Simulation summary

## ferroelectric orthorhombic HfO2, Sc-for-Hf substitution neighboring H at an interstitial site, charge 0, C1 symmetry, local vibrational mode: the highest of 3, mainly a stretch of O-H
PBEsol at r²SCAN's lattice results
harmonic frequency: 3429 cm⁻¹

## perovskite CaTiO3 supercell of 8 formula units with 1 Ca replaced by La and another 1 by Li, lowest-energy config. found, stress = 0, SG Pm, pseudocubic a ≤ b ≤ c, single domain, 0 K, const. strain
LDA results
remark: the same calculation in r2SCAN+rVV10 missed its lab check; the perovskite cell's tilts and polarity may come from its cation order; the cell is polar, so this may be a frozen ferroelectric's response; r2SCAN+rVV10 overestimates undoped CaTiO3's permittivity
effective k value along b over ±1 MV/cm: 130
induced dipole moment per unit volume along b at 1 MV/cm (dielectrically stiffer sense): 9.54 μC/cm²
energy storage density at 1 MV/cm along b, in the stiffer direction: 4.28 J/cm³
P_ind along b at 1 MV/cm (softer field polarity): 13.22 μC/cm²
energy-storage density W at E = 1 MV/cm (E ∥ b, softer polarity): 6.30 J/cm³

## solid Ni (Fm-3m), etch reaction Ni(s) + 2 HCl(g) + 2 CO(g) → NiCl2(CO)2(g) + H2(g)
RPBE//r²SCAN+rVV10 results
remark: not checked against measurements
overall reaction energy per atom removed: -0.73 eV

## the aqueous cleavage of the Si-Cl bond of Si(SiH3)3-Cl (a cluster model of silicon after a halogen's etch) by OH⁻, 1 further explicit water, etchant at 1 mol/L, direct path with no adduct
ωB97M-V/SMD//B3LYP-D4 results
remark: this method missed its lab check; with so few waters the separated reactants lie too high, so the etchant seems too reactive
relative electronic energy of the pre-reactive complex (separated reactants set to zero): -18.1 kJ mol⁻¹
ΔEel(separated reactants → product complex): -154.4 kJ mol⁻¹

## amorphous-phase InGaZnO4, Zn atom (bonded to 3 O; to 4 O without the defect; 2.16 Å from the defect) at an O vacancy with one H 4.0 Å away (charge -1; as H on metal; the missing O was bonded to 1 In, 1 Ga and 1 Zn; the metals nearest to the vacant site are Ga at 1.4 Å, In at 1.7 Å, Zn at 2.2 Å, Zn at 3.3 Å and In at 3.5 Å)
r2SCAN results
remark: such values missed their lab check; a learned potential made the glass; metals trap two of the electrons, and in HSE06 such forms are almost never as stable as charge +1
electric quadrupole interaction constant C_Q(⁶⁷Zn): 50.3 MHz
electric-field-gradient (EFG) asymmetry η: 0.60

## (110) surface of zinc-blende ZnS with a H2S coverage of one per top Zn, one third of it dissociated into SH and H, etch step *Zn + *SH + HCl(g) → *Zn-Cl + H2S(g) (HCl turning SH into H2S), 1.22 nm^2 surface supercell
transition-state theory on r²SCAN+rVV10 results
remark: not checked against measurements; the reference surface relaxed to a lower form
lg(r/s⁻¹) per free surface site at 25 °C, starting from the gas at a pressure of 1 Torr: 0.7
lg(r/s⁻¹) per free surface site at 250 °C, starting from the gas at a pressure of 1 Torr: 1.3
lg(r/s⁻¹) per free surface site at 600 °C, starting from the gas at a pressure of 1 Torr: 1.7
common logarithm of the elementary-step rate constant in s⁻¹ at 25 °C, referenced to the adsorbed state: 4.4
common logarithm of the elementary-step rate constant in s⁻¹ at 250 °C, referenced to the adsorbed state: 7.6
common logarithm of the elementary-step rate constant in s⁻¹ at 600 °C, referenced to the adsorbed state: 9.2

## LiF(100) surface, ligand transfer F* + B(NMe2)3 → NMe2* + BF(NMe2)2, which hands NMe2 to a top Li atom (originally bonded to 5 F), 1.18 nm^2 surface supercell
r²SCAN+rVV10 results
remark: a surface atom is also pulled from its site; the product has a lower form
zero-point contribution to the reaction energy with reactants and products both at infinite separation: 0.04 eV

## NbSi2 (No. 180), freestanding (0001) thin film (t = 2.2 nm), at 300 K, for charge transport in the [10-10] direction in a slab of 10 atomic planes
RPBE on rescaled r²SCAN geometries results
remark: not checked against measurements
ballistic-limit G/W: 9.55 G₀/nm
ballistic conductance per unit cross-sectional area: 0.334 ×10¹⁵ S/m²
ballistic conductance per area normalized to the bulk value: 0.977
σ/σ_bulk (same constant τ): 0.681